DFT results

At the RPBE level, AgCu2Al [P-6m2] shows a Fermi-surface average of v_F of 9.732 10⁵ m/s.

At the GFN1-xTB (tight binding) level, B2NP [Cmm2, orthorhombic] (under 1.5 GPa) shows a volume per atom of 12 Å^3/atom.

According to DFT (PBEsol), Fe2Pt3PdNi2 [Pmm2] has a d_max from Pd to its first coordination shell of 2.748 angstrom.

At the DFT-LDA level, FeCoNi2B2 [Fmm2, orthorhombic] shows a DOS near E_F (about ±0.2 eV) of 0.982 states/eV per atom, a spin polarization near the Fermi level of -35.39 % and a highest spin magnetic moment among all atomic sites of 1.910 μB.

At the DFT (PBE) level, RbCuTe [P4/nmm, tetragonal] (+0.5% isotropic strain within the (001) plane) shows an E_strained − E_unstrained of 0.162 meV per atom and an avg. in-plane stress (+ = tension) of 0.204 GPa.

At the DFT (PBEsol) level, TiHfCN [P4/mmm, tetragonal] (-1% isotropic strain within the (001) plane) (remark: without LO-TO splitting) shows a maximum zone-center phonon frequency (no LO-TO splitting) of 636 cm⁻¹.

At the DFT (PBEsol) level, CsFeBr4 [P4/mmm, tetragonal] shows a magnetization M of 0.0 μ_B/atom.

According to TPSS, Cr4VN5 [R-3m, rhombohedral] (remark: doubtful) has a DOS near E_F (about ±0.2 eV) of 0.716 states/eV per atom, a spin polarization near the Fermi level of 36.01 % and a highest spin magnetic moment among all atomic sites of 2.436 μB.